First-principles data

When orthorhombic CsRbLi4BiSb (Pmm2) (under an applied pressure of 4 GPa) is calculated with HSE06, the calculated minimum vertical band gap is 1.405 eV.